Within PBEsol, B19 TiAu (-2% equibiaxial strain in (100)) is found to have a magnetic moment per atom of 0.18 μB/atom.
KRuF6 (space group R-3) was studied in AM05 (remark: doubtful: it relaxed to a cell whose proportions differ from the given one's by over 8%), where its magnetic moment per atom equals 0.38 μB/atom.
V₂MoWO₁₀ (space group P4̄) was studied in rVV10 (remark: not the ground state), where its magnetic moment per atom equals 0.14 μB/atom.
Within LDA, OsAlO4 (space group P21/c) is found to have a magnetic moment per atom of 0.08 μB/atom.